With DFT-r2SCAN, we obtain for Nb₃Ga₂ on a BAs(001) substrate a γ_int of 0.95 J/m2.
Calculations on HfOs on a Si(001) substrate with DFT-r2SCAN yield a γ_int of 0.99 J/m2.
Calculations on Zr₂Ni on a Si(001) substrate with DFT-r2SCAN yield a γ_int of -0.94 J/m2.
Calculations on IrSi on a CdS(0001̄) substrate with DFT-r2SCAN yield a γ_int of 1.57 J/m2.
Calculations on PtSi on a 6H-SiC(0001) substrate with DFT-r2SCAN yield a γ_int of 1.29 J/m2.
With DFT-r2SCAN, we obtain for EuSi₂ on a 6H-SiC(0001̄) substrate a γ_int of 1.96 J/m2.
With DFT-r2SCAN, we obtain for Rh₂Si on a Si(111) substrate, with segregated P a γ_int of 0.04 J/m2.
With DFT-r2SCAN, we obtain for NbO on an AlN(0001) substrate a γ_int of -1.17 J/m2.
With DFT-r2SCAN, we obtain for NiSi on a Si(001) substrate, with segregated Be a γ_int of 1.33 J/m2.
Calculations on RhPb on an AlN(0001̄) substrate with DFT-r2SCAN yield a γ_int of 2.01 J/m2.
With DFT-r2SCAN, we obtain for NbH2 on AlN(0001) a γ_int of 1.23 J/m2.
Calculations on Ru2Si on InAs(001) with DFT-r2SCAN yield a γ_int of 1.23 J/m2.